| Crystal | System | Theory | Remark | Result |
|---|---|---|---|---|
| amorphous indium zinc oxide with an atomic In:Zn ratio of 1:1 | O atom (bonded to 2 In and 2 Zn; 3.57 Å from the defect) at an O vacancy holding one H (charge +1; as H on metal; the missing O was bonded to 4 In; nearest metals In at 2.1 Å, In at 2.1 Å, In at 2.4 Å, In at 2.5 Å and In at 3.6 Å) | LAK on r2SCAN geometries | such values missed their lab check; a learned potential made the glass; the sign means little, as η is near 1 | oxygen-17 quadrupolar coupling C_Q 3.09 MHz |
| amorphous indium gallium zinc oxide with an atomic ratio of In:Ga:Zn = 5:1:3 | O atom (bonded to 3 In and 1 Ga; 3.71 Å from the defect) at interstitial H (charge -1; as a hydroxyl; nearest metals Ga at 2.4 Å, Ga at 2.6 Å, Zn at 2.6 Å, In at 2.7 Å and In at 2.8 Å) | r2SCAN | such values missed their lab check; a learned potential made the glass; it may ionize in a larger cell; metals trap two of the electrons, and in HSE06 such forms are almost never as stable as charge +1; includes a lasting rearrangement of the glass | oxygen-17 quadrupolar coupling C_Q 2.34 MHz; electric-field-gradient (EFG) asymmetry η 0.86 |
| amorphous In-Ga-Zn oxide (In:Ga:Zn = 2:2:1) | O atom (bonded to 3 In; 3.28 Å from the defect) at interstitial H (charge +1; as a hydroxyl; nearest metals Zn at 2.5 Å, Zn at 2.6 Å, Ga at 2.7 Å, In at 2.7 Å and In at 2.9 Å) | LAK on r2SCAN geometries | such values missed their lab check; a learned potential made the glass | oxygen-17 quadrupolar coupling C_Q 5.15 MHz |
| amorphous gallium zinc oxide with an atomic Ga:Zn ratio of 2:1 | O atom (bonded to 2 Ga and 2 Zn at 1.84 to 2.15 Å), pristine structure from quench run 2 | LAK on r2SCAN geometries | such values missed their lab check; a learned potential made the glass | oxygen-17 quadrupolar coupling C_Q 2.68 MHz |
| amorphous gallium zinc oxide with an atomic Ga:Zn ratio of 1:2 | O atom (bonded to 1 Ga and 2 Zn; 2.95 Å from the defect) at interstitial H (charge +1; as a hydroxyl; nearest metals Zn at 2.3 Å, Ga at 2.4 Å, Ga at 2.8 Å, Zn at 3.0 Å and Zn at 3.1 Å) | LAK on r2SCAN geometries | such values missed their lab check; a learned potential made the glass; includes a lasting rearrangement of the glass | oxygen-17 quadrupolar coupling C_Q 4.32 MHz |
| low-density amorphous InGaZnO4 (5.24 g/cm³) | O atom (bonded to 1 In, 1 Ga and 1 Zn; 2.92 Å from the defect) at an O vacancy holding one H (charge -1; as H on metal; the missing O was bonded to 1 In, 1 Ga and 1 Zn; nearest metals Ga at 1.7 Å, Zn at 1.9 Å, Zn at 2.9 Å, In at 3.2 Å and In at 3.6 Å) | r2SCAN | such values missed their lab check; a learned potential made the glass; it may ionize in a larger cell; metals trap two of the electrons, and in HSE06 such forms are almost never as stable as charge +1 | oxygen-17 quadrupolar coupling C_Q 4.58 MHz; electric-field-gradient (EFG) asymmetry η 0.55 |
| amorphous indium gallium zinc oxide with an atomic ratio of In:Ga:Zn = 1:2:1 | O atom (bonded to 1 In, 1 Ga and 2 Zn; 3.80 Å from the defect) at interstitial H (charge -1; as a hydroxyl; nearest metals Zn at 2.5 Å, Zn at 2.5 Å, Zn at 2.5 Å, Ga at 3.2 Å and Ga at 3.2 Å) | LAK on r2SCAN geometries | such values missed their lab check; a learned potential made the glass; metals trap two of the electrons, and in HSE06 such forms are almost never as stable as charge +1; includes a lasting rearrangement of the glass | oxygen-17 quadrupolar coupling C_Q -2.77 MHz |
| amorphous indium gallium zinc oxide with an atomic ratio of In:Ga:Zn = 4:2:3 | O atom (bonded to 2 In and 2 Zn; 3.90 Å from the defect) at interstitial H (charge +1; as a hydroxyl; nearest metals Zn at 2.3 Å, Zn at 2.4 Å, Zn at 2.4 Å, In at 2.5 Å and Ga at 3.0 Å) | r2SCAN | such values missed their lab check; a learned potential made the glass | oxygen-17 quadrupolar coupling C_Q 3.30 MHz; electric-field-gradient (EFG) asymmetry η 0.33 |
| amorphous Ga-Zn oxide (Ga:Zn = 1:5) | O atom (bonded to 4 Zn; 3.97 Å from the defect) at interstitial H (charge -1; as a hydroxyl; nearest metals Zn at 2.4 Å, Zn at 2.4 Å, Zn at 2.6 Å, Zn at 2.6 Å and Zn at 3.3 Å) | HSE06 on r2SCAN geometries | such values missed their lab check; a learned potential made the glass; it may ionize in a larger cell; metals trap two of the electrons, and in HSE06 such forms are almost never as stable as charge +1; includes a lasting rearrangement of the glass; the sign means little, as η is near 1 | oxygen-17 quadrupolar coupling C_Q 2.27 MHz |
| amorphous gallium zinc oxide with an atomic Ga:Zn ratio of 1:1 | O atom (bonded to 1 Ga and 3 Zn; 3.44 Å from the defect) at interstitial H (charge -1; as a hydroxyl; nearest metals Ga at 2.2 Å, Ga at 2.4 Å, Zn at 2.4 Å, Zn at 2.6 Å and Zn at 2.7 Å) | LAK on r2SCAN geometries | such values missed their lab check; a learned potential made the glass; metals trap two of the electrons, and in HSE06 such forms are almost never as stable as charge +1; includes a lasting rearrangement of the glass; the sign means little, as η is near 1 | oxygen-17 quadrupolar coupling C_Q 2.16 MHz |
| amorphous In-Zn oxide (In:Zn = 1:2) | O atom (bonded to 3 In and 1 Zn; 2.94 Å from the defect) at an O vacancy holding two H (charge +2; as one H on metal and a hydroxyl; the missing O was bonded to 2 In and 2 Zn; nearest metals Zn at 1.9 Å, In at 2.0 Å, In at 2.3 Å, Zn at 3.0 Å and Zn at 3.5 Å) | HSE06 on r2SCAN geometries | such values missed their lab check; a learned potential made the glass | oxygen-17 quadrupolar coupling C_Q 2.29 MHz |
| amorphous indium gallium zinc oxide with an atomic ratio of In:Ga:Zn = 3:1:2 | O atom (bonded to 3 In and 1 Zn; 2.76 Å from the defect) at an O vacancy (charge 0; the missing O was bonded to 1 In and 3 Zn; nearest metals In at 1.7 Å, Zn at 2.0 Å, Zn at 2.3 Å, Zn at 2.5 Å and Zn at 3.4 Å) | r2SCAN | such values missed their lab check; a learned potential made the glass; it may ionize in a larger cell | oxygen-17 quadrupolar coupling C_Q -3.23 MHz; electric-field-gradient (EFG) asymmetry η 0.86 |